First-principles data

| Compound | System | Functional | Remark | Reaction threshold energy from thermochemistry at 0 K [eV] |
|---|---|---|---|---|
| the gas-phase dissociative electron attachment e⁻ + GeH2(thf) → GeH(thf) + H⁻ | thf: tetrahydrofuran | B2GP-PLYP-D3(BJ)//ωB97X-D3(BJ) | not checked against measurements | 2.43 |
| gas-phase ion-pair formation e⁻ + AcOEt → OAc⁻ + C2H5⁺ + e⁻ | parent molecule: ethyl acetate | CCSD(T)//ωB97X-D3(BJ) | not checked against measurements | 8.66 |
| gas-phase ion-pair formation e⁻ + ZrCp(NH2)3 → Zr(NH2)3⁺ + Cp⁻ + e⁻ | - | PBE0-D3(BJ)//ωB97X-D3(BJ) | not checked against measurements | 7.97 |
| the gas-phase dissociative electron attachment e⁻ + CoOI2 → CoOI⁻ + I | - | PBE0-D3(BJ)//ωB97X-D3(BJ) | not checked against measurements; a ground state's spin is unsure; an electronic state is unsure | -1.93 |